Calculated properties

SevenNet-l3i5 (machine-learned potential) predicts that NiRu₂ (No. 164) has a formation energy per atom of 0.19 eV/atom. r2SCAN+rVV10 gives MoTi2SiC4 (P3m1) a formation energy per atom of -0.08 eV/atom. r2SCAN predicts that Al₃InS₂Si₂ (No. 5) has a formation energy per atom of -0.41 eV/atom. r2SCAN gives CGeSn₆ (No. 156) a formation energy per atom of 0.48 eV/atom. HSE06 gives Ta3Pb (Cmcm) a formation energy per atom of 0.16 eV/atom. PBEsol predicts that ordered Ta₀.₅Nb₁.₅Ni (No. 42) has a formation energy per atom of -0.20 eV/atom. HSE06+D3(BJ) gives BrIO₂Y₂ (No. 12) a formation energy per atom of -3.19 eV/atom. LDA predicts that Ge₃Se₃SnTe (No. 6) (remark: doubtful: it includes the strain energy of another functional's geometry) has a formation energy per atom of -0.17 eV/atom.